Calculated properties

Within DFT-r2SCAN, an O atom (neighbours Ga at 1.82 Å (which has 4 O), Ga at 1.86 Å (4 O), Zn at 1.98 Å (5 O); 3.28 Å from the defect) at an O vacancy (charge 0; the missing O was bonded to 2 In and 2 Zn; nearest metals In at 1.4 Å, Zn at 2.0 Å, Zn at 2.0 Å, Zn at 3.3 Å and Ga at 3.3 Å) in InGaZnO4 quenched into the amorphous state at 270 K ps⁻¹ (remark: not checked against measurements; a learned potential made the glass; the structure isn't a minimum in HSE06; includes a lasting rearrangement of the glass; with the core hole its sign may differ) is found to have an initial-state O 1s core-level binding energy shift relative to the O average in the defect-free film of -0.25 eV and an O 1s BE shift (initial state only, same atom, defective minus pristine) of -0.61 eV.